Task: estimate the transition-state theory on r2SCAN+rVV10 result for H2O adsorbed on a full inhibitor layer of acetic acid (bound by AcOH + OH* → C2H3O2* + H2O; 3.4 per nm²) on amorphous SiO2 film surface with an areal OH density of 4.1/nm² (1.45 nm² cell) (remark: this method missed its lab check on layers' densities and losses; one patch of a glass that a learned potential made; the slab has a lower form).
Answer: Ea(molecular desorption, 250 °C) in the Arrhenius rate law 0.51 eV, log₁₀ of the Arrhenius prefactor for desorption of the intact molecule, in s⁻¹, at 250 °C 16.1, decadic logarithm of the molecular desorption rate constant in s⁻¹ at 150 °C 10.0, decadic logarithm of the molecular desorption rate constant in s⁻¹ at 250 °C 11.2, decadic logarithm of the molecular desorption rate constant in s⁻¹ at 350 °C 12.0 and decadic logarithm of the molecular desorption rate constant in s⁻¹ at 450 °C 12.5